Calculated properties

HSE06 predicts that ClN3S4 in No. 42 has a computed band gap E_g of 2.3 eV.